First-principles data

Compound  Space group  Theory  Lowest optical phonon at the zone centre (negative if imaginary) [cm⁻¹]
potassium iridium sulfide (KIrS2)  R-3m  MACE-MPA-0 (machine-learned potential)  99.78